{"compound": "LiN3", "space_group": "C2/m", "method": "optB88-vdW", "G (polycrystalline average) [GPa]": 14.0, "isotropic modulus of elasticity E [GPa]": 37.5, "aggregate Poisson's ratio": 0.341, "C11 [GPa]": 71.5, "C12 [GPa]": 21.1, "C13 [GPa]": 15.0}